Crystal, Space group, Case, Method, Remark, Result
SiGeO4, P-421m, -, AM05, -, effective mass of electrons 0.33 mₑ
Ga2InAlP4, P3m1, "P3m1 chemical order, 10% hetero-pairs", DFT (PBEsol), -, average volume per atom 21.4 Å^3/atom
ordered Sn0.5Si0.5O2, P2, in the TiSiO4 lattice, DFT (PBEsol), doubtful, hole effective mass (harmonic mean over directions) 4.829 mₑ
CuSbF4, Cmmm, at 8 GPa, DFT (PBEsol), -, a-axis length 6.687 angstrom; lattice constant c 3.706 angstrom; ρ 5.412 g/cm^3; avg. NN distance rNN 2.030 angstrom; maximum distance from Cu to its first-shell neighbors 2.230 angstrom; ΔV/V -9.330 %
rock-salt YN, Fm-3m, -, PET-OMat-S (machine-learned potential), -, bulk modulus 154 GPa
HfWVC3, P3m1, -, DFT (PBEsol), -, theoretical energy gap 0.00 eV
HfSnI8, P2, -, DFT-LDA, without LO-TO splitting, maximum zone-center phonon frequency (no LO-TO splitting) 186 cm-1
Zn3SeTe2, C222, -, PET-OMat-S (machine-learned potential), -, isotropic shear modulus μ (Hill approximation) 27.01 GPa; Hill Young's modulus EH 68.96 GPa; ν (Hill average) 0.277; vL (polycrystal) 3.843 km s⁻¹; transverse sound velocity vt of the polycrystalline aggregate 2.135 km s⁻¹; θD from the mean sound velocity 242.8 K
ordered MoAs0.75P0.25, C2, under biaxial strain of +0.5% in the (100) plane, DFT-LDA, -, a-axis length 4.622 angstrom; b 11.40 angstrom; lattice constant c 4.658 angstrom; ρ 8.651 g/cm^3; avg. NN distance rNN 2.477 angstrom; shortest Mo nearest-neighbour distance 2.458 angstrom
Zr4Cu4HgGe, Cmmm, under biaxial strain of +0.5% in the (010) plane, DFT (PBEsol), -, a-axis length 4.165 angstrom; b 13.05 angstrom; lattice constant c 6.184 angstrom; ρ 8.818 g/cm^3; avg. NN distance rNN 2.609 angstrom; shortest Zr nearest-neighbour distance 2.760 angstrom
Al4Te2SeS, Pm, "biaxially strained by +1% in the (100) plane, cell otherwise fixed", HSE06@PBE, -, theoretical energy gap 2.10 eV
CdSbSnBr, Pmmn, "uniaxial ε_[010] = +1.5%, ε⊥ = 0", r2SCAN meta-GGA, -, theoretical energy gap 0.00 eV
BaMnAsBi, I4/mmm, -, DFT (PBE), -, magnetization M 0.00 μB/atom
SnSiS2F2, Pmn21, -, rev-vdW-DF2, -, average volume per atom 20.5 Å^3/atom
AlB5N6, P-62m, +3% uniaxial strain along [1-100], r2SCAN meta-GGA, doubtful, hole effective mass (harmonic mean over directions) 1.165 mₑ
MgZrHg6, P-6m2, -, DFT (PBE), -, average volume per atom 22.4 Å^3/atom
ordered Ge0.625Si0.375, R3m, -, DFT (PBEsol), -, effective mass of electrons 0.27 mₑ
TiNbNi3Al3, R3m, -, PET-OMat-S (machine-learned potential), without LO-TO splitting, maximum zone-center phonon frequency (no LO-TO splitting) 324 cm-1
Li2MnCoAs2, P-4m2, "uniaxial ε_[100] = +1.6%, ε⊥ = 0", MACE-MPA-0 (machine-learned potential), -, elastic strain energy 1.322 meV per atom; uniaxial stress σ (positive in tension) 1.752 GPa
ordered Ga1.5Al0.5Se3, R3, -, DFT (PBEsol), without LO-TO splitting, maximum zone-center phonon frequency (no LO-TO splitting) 284 cm-1
Sn2HfNbO6, Fm-3m, -, MACE-MPA-0 (machine-learned potential), -, lowest zone-center optical phonon frequency (negative if imaginary) -136.9 cm-1
RbLiTaNbO6, R3m, -, DFT (PBEsol), -, lowest zone-center optical phonon frequency (negative if imaginary) 72.42 cm-1
Ag5CuIn2, Pmm2, +1% uniaxial strain along [010], DFT (PBE), -, average volume per atom 18.3 Å^3/atom
MgZnSe2, P3m1, -, DFT (PBE), -, enthalpy of formation -0.97 eV per atom